O$_3$Ti$_2$ [Immm], start: HSE06 by spin-polarised G₀W₀@HSE06 (with PBEsol+U's spin-orbit coupling added) => band gap by G0W0 from HSE06 with spin-orbit coupling 2.02 eV, splitting of the conduction edge between the spins by G0W0 from HSE06 with spin-orbit coupling 0.00 eV, margin from the conduction edge up to the lowest empty d level by G0W0 from HSE06 with spin-orbit coupling 0.00 eV